Task: estimate the PBE result for AlLaSc2O6 (space group R3, no. 146) (at p = 12 GPa).
Answer: dilatation ΔV/V -6.572 %

Task: estimate the PBEsol result for Pb2SSe (space group R-3m, no. 166) (at p = 3 GPa).
Answer: dilatation ΔV/V -4.695 %

Task: estimate the r²SCAN result for Sn2Si2CGe3 (space group R3m, no. 160) (at p = 1 GPa).
Answer: dilatation ΔV/V -1.347 %

Q: What does r²SCAN give for TiAl2SrO6 (space group R32, no. 155) (at p = 7.5 GPa)?
A: The dilatation ΔV/V is -3.900 %.